DFT results

[RPBE] perfect crystal of fcc Cu, tensile test along the (210) normal at 0 K with fixed in-plane lattice parameters and no shear, slip prevented by using the smallest cell, tension taken as positive: normal component of stress at 0% extension = 0.0 GPa, normal component of stress at 3% extension = 4.4 GPa, normal component of stress at 6% extension = 7.9 GPa, normal component of stress at 9% extension = 10.8 GPa, normal component of stress at 12% extension = 13.0 GPa, normal component of stress at 15% extension = 14.5 GPa
[r²SCAN] Pb substituting for Al at the Σ5 (210)[001] symmetric tilt grain boundary in fcc Al, one Pb atom per 0.18 nm² of boundary, pulled along its normal at 0 K with the lateral lattice held, 32-site bicrystal 4.0 Å across at its narrowest with boundaries 15 Å apart, strain counted from the clean bicrystal's length, tension positive: normal component of stress at 16.5% extension = 5.0 GPa, normal component of stress at 17.25% extension = 5.2 GPa, normal component of stress at 18% extension = 3.7 GPa
[GGA-PBEsol] interstitial B at the Σ7 (321)[-111] symmetric tilt grain boundary in bcc W, one B atom per 0.38 nm² of boundary, pulled along its normal at 0 K with the lateral lattice held, 60-site bicrystal 5.5 Å across at its narrowest with boundaries 13 Å apart, strain counted from the clean bicrystal's length, tension positive: normal component of stress at 15.75% extension = 39.1 GPa
[r²SCAN] N interstitial at the Σ3 [1-10](111) symmetrical tilt boundary of bcc Mo, 1 N atom per 0.17 nm² of GB, loaded normal to the GB at 0 K, lateral dimensions fixed, 30-site bicrystal, minimum width 4.5 Å, GB spacing 14 Å, strain relative to the clean bicrystal length, tension positive (remark: not fully relaxed; a rearranged structure's, as it has already given way in part): normal component of stress at 19.5% extension = 21.8 GPa, normal component of stress at 21% extension = 22.6 GPa